DFT results

PBEsol gives the (0001) surface of β-Ge3N4 (P63/m) (4.6 Å film) an ionization potential of 6.14 eV. vdW-DF-C09 gives the (11-20) surface of ScAlN2 (P3m1) (5.0 Å film) an ionization potential of 4.24 eV.